HSE06 gives lithium on a lattice site in fcc Pd (1 in 27) (remark: doubtful: it includes the strain energy of another functional's geometry) a ΔE_sub of -1.49 eV. MS-PBEl gives the (010) surface of La5FeAg2 in Pbam (18.3 Å film) (remark: doubtful: it includes the strain energy of another functional's geometry) a specific surface energy of 0.67 J/m^2. HSEsol predicts that a nanosheet of ZrPt2Se5Te in Cm (3 layers) has a theoretical band gap Eg of 0.85 eV. mBEEF predicts that Tl2CSe3 in C2/c (remark: doubtful) has an average electron effective mass of 1.52 mₑ. HISS gives a (110)-oriented surface of thortveitite-type Ca2As2O7 (16.6 Å film) (remark: doubtful: the cells may differ in a second way, such as a distortion that only some of them made, so their differences needn't come from the stated change) a theoretical minimum direct band gap of 6.693 eV. HSE06 gives Mg2RhSi in P63/mmc (remark: doubtful) an electronic DOS in a window of about ±0.4 eV centered on the Fermi energy of 0.168 states/eV per atom. DSH predicts that a neutral chlorine self-interstitial in sodium manganese chloride NaMnCl3 in R-3 (30-atom cell) has a theoretical largest spacing between adjacent energy levels near the Fermi level of 3.989 eV, a theoretical HOMO-LUMO energy gap ΔEHL of 2.281 eV, a total magnetic moment per cell of 29 μB and a max. atomic spin moment ms of 4.700 μB. PBEsol predicts that a neutral vacancy on the titanium sublattice (site 3 of 3) in Ti3Nb2CN4 in I4mm (50-atom cell) has an electronic DOS in a window of about ±0.4 eV centered on the Fermi energy of 0.378 states/eV per atom. r2SCAN gives the (010) surface of Zr2ZnAl in Amm2 (8.4 Å film) a specific surface energy of 1.82 J/m^2. r2SCAN predicts that CrPd3Cu3 intermetallic in P6_3/m (remark: not the ground state) has an average volume per atom of 13.6 A^3/atom. HSE06 predicts that a (110)-oriented surface of hafnium sulfide HfS in I4_1md (11.9 Å film) has a theoretical minimum direct band gap of 0.397 eV. PBEsol gives FeRhCoGa in F-43m (remark: without LO-TO splitting) a highest phonon wavenumber at q = 0 (without LO–TO splitting) of 242 cm-1. PBEsol gives a (10-10)-oriented surface of scandium platinum copper germanide Sc3Pt3CuGe2 in P-62m (22.7 Å film) a specific surface energy of 1.87 J/m^2. SevenNet-l3i5 (machine-learned potential) gives a (001)-oriented surface of barium vanadium oxide Ba2VO4 in I4/mmm (6.6 Å film) a specific surface energy of 0.22 J/m^2. HSE06 gives a (010)-oriented surface of LuH2O2Cl in P2_1/m (3.5 Å film) an E_vac − E_VBM of 7.55 eV. HISS+SOC gives a (001) film of Mg2Zr2Zn (about 10 Å thick (on the ordered crystal's own axes), with Hg for the outermost Mg) an electronic DOS in a window of about ±0.2 eV centered on the Fermi energy of 0.526 states/eV per atom. PET-OMat-S+D3(BJ) (machine-learned potential) gives carbon on the nitrogen site in ZnN2F2 in C2/m (1 in 14) a ΔE_sub of 3.30 eV. r2SCAN+D3(BJ) gives a nanosheet of ordered MoSSe0.5Te0.5 in C2/m (1 layer) an average electron effective mass of 0.53 mₑ. PET-OMAD-S+D3(BJ) (machine-learned potential) predicts that HfZr2S3Se3 in R3 has a bulk modulus of 46 GPa. HSE06 gives iodine on the selenium site in gold gallium selenide AuGaSe2 in P4_2/m (1 in 16) an a-axis lattice constant of 6.520 Å, a c of 6.463 Å, an average nearest-neighbor distance at the 3-coordinate dopant site of 2.820 Å and a relative change in mean atomic volume of 0.571 %. r2SCAN+rVV10 gives a (100)-oriented surface of rubidium silver vanadium selenide Rb2AgVSe4 in Fddd (5.9 Å film) a max. atomic spin moment ms of 1.909 μB. HISS predicts that a (110)-oriented surface of NaCl-type RuH (7.0 Å film) has an electronic DOS in a window of about ±0.2 eV centered on the Fermi energy of 0.472 states/eV per atom. r2SCAN gives a neutral vacancy on the strontium sublattice in strontium platinum phosphide SrPt3P in C2/m (30-atom cell) (remark: doubtful: the cells may differ in a second way, such as a distortion that only some of them made, so their differences needn't come from the stated change) an electronic DOS in a window of about ±0.4 eV centered on the Fermi energy of 0.312 states/eV per atom. PBEsol gives BaSbAsO6 in P312 a lowest optical-branch frequency at the BZ center (negative for an imaginary mode) of 93.09 cm-1.